Simulation summary

scalar-relativistic r²SCAN predicts that the Mg–Pb pair (neutral atoms, isolated) (spin-polarized (unrestricted), lowest state found) has a ⟨S²⟩(R = 0.25 Å) of 0.00, a ⟨S²⟩(R = 0.3 Å) of 0.00, a ⟨S²⟩(R = 0.35 Å) of 0.00, a ⟨S²⟩(R = 0.4 Å) of 0.00, a ⟨S²⟩(R = 0.45 Å) of 0.00 and a ⟨S²⟩(R = 0.5 Å) of 0.00. scalar-relativistic r²SCAN predicts that the Si–Cl pair (neutral atoms, isolated) (spin-polarized (unrestricted), lowest state found) has a ⟨S²⟩(R = 1.5 Å) of 0.76, a ⟨S²⟩(R = 1.6 Å) of 0.76 and a ⟨S²⟩(R = 1.8 Å) of 0.76. scalar-relativistic r²SCAN predicts that the Ne–Sn pair (neutral atoms, isolated) (spin-polarized (unrestricted), lowest state found) has a ⟨S²⟩(R = 1.8 Å) of 2.01, a ⟨S²⟩(R = 2 Å) of 2.01, a ⟨S²⟩(R = 2.2 Å) of 2.01, a ⟨S²⟩(R = 2.4 Å) of 2.01, a ⟨S²⟩(R = 2.6 Å) of 2.01 and a ⟨S²⟩(R = 2.8 Å) of 2.01. scalar-relativistic r²SCAN gives an isolated pair of neutral C and Rh atoms (lowest electronic state found, spin-unrestricted) a ⟨S²⟩(R = 0.45 Å) of 0.77, a ⟨S²⟩(R = 0.5 Å) of 0.77, a ⟨S²⟩(R = 0.6 Å) of 0.76, a ⟨S²⟩(R = 0.7 Å) of 0.75, a ⟨S²⟩(R = 0.8 Å) of 0.75 and a ⟨S²⟩(R = 0.9 Å) of 0.75. scalar-relativistic r²SCAN gives the Cr–Y pair (neutral atoms, isolated) (spin-polarized (unrestricted), lowest state found) a ⟨S²⟩(R = 0.25 Å) of 0.76, a ⟨S²⟩(R = 0.3 Å) of 3.76, a ⟨S²⟩(R = 0.35 Å) of 8.75, a ⟨S²⟩(R = 0.4 Å) of 8.75, a ⟨S²⟩(R = 0.45 Å) of 8.75 and a ⟨S²⟩(R = 0.5 Å) of 0.76. scalar-relativistic r²SCAN predicts that the Mg–Ar pair (neutral atoms, isolated) (spin-polarized (unrestricted), lowest state found) has a ⟨S²⟩(R = 1.5 Å) of 0.00, a ⟨S²⟩(R = 1.6 Å) of 0.00, a ⟨S²⟩(R = 1.8 Å) of 0.00, a ⟨S²⟩(R = 2 Å) of 0.00, a ⟨S²⟩(R = 2.2 Å) of 0.00 and a ⟨S²⟩(R = 2.4 Å) of 0.00. scalar-relativistic r²SCAN gives an isolated pair of neutral In and I atoms (lowest electronic state found, spin-unrestricted) a ⟨S²⟩(R = 1.4 Å) of 0.00, a ⟨S²⟩(R = 1.5 Å) of 0.00, a ⟨S²⟩(R = 1.6 Å) of 0.00, a ⟨S²⟩(R = 1.8 Å) of 0.00, a ⟨S²⟩(R = 2 Å) of 0.00 and a ⟨S²⟩(R = 2.2 Å) of 0.00. scalar-relativistic r²SCAN predicts that an isolated pair of neutral V and Br atoms (lowest electronic state found, spin-unrestricted) has a ⟨S²⟩(R = 1.2 Å) of 12.01, a ⟨S²⟩(R = 1.3 Å) of 1.00, a ⟨S²⟩(R = 1.4 Å) of 1.00, a ⟨S²⟩(R = 1.5 Å) of 1.00, a ⟨S²⟩(R = 1.6 Å) of 6.02 and a ⟨S²⟩(R = 1.8 Å) of 6.02. scalar-relativistic r²SCAN predicts that the Ti–Ag pair (neutral atoms, isolated) (spin-polarized (unrestricted), lowest state found) has a ⟨S²⟩(R = 0.6 Å) of 3.77, a ⟨S²⟩(R = 0.7 Å) of 3.77, a ⟨S²⟩(R = 0.8 Å) of 3.78, a ⟨S²⟩(R = 0.9 Å) of 3.78, a ⟨S²⟩(R = 1 Å) of 3.79 and a ⟨S²⟩(R = 1.1 Å) of 3.79. scalar-relativistic r²SCAN gives the Mo–Cd pair (neutral atoms, isolated) (spin-polarized (unrestricted), lowest state found) a ⟨S²⟩(R = 2.4 Å) of 12.02, a ⟨S²⟩(R = 2.6 Å) of 12.02 and a ⟨S²⟩(R = 2.8 Å) of 12.02. scalar-relativistic r²SCAN gives the He–Pb pair (neutral atoms, isolated) (spin-polarized (unrestricted), lowest state found) a ⟨S²⟩(R = 0.1 Å) of 2.01, a ⟨S²⟩(R = 0.125 Å) of 2.01, a ⟨S²⟩(R = 0.15 Å) of 2.01, a ⟨S²⟩(R = 0.2 Å) of 2.01, a ⟨S²⟩(R = 0.25 Å) of 2.01 and a ⟨S²⟩(R = 0.3 Å) of 2.01. scalar-relativistic r²SCAN gives an isolated pair of neutral P and Ru atoms (lowest electronic state found, spin-unrestricted) a ⟨S²⟩(R = 1.8 Å) of 0.79 and a ⟨S²⟩(R = 2 Å) of 3.82.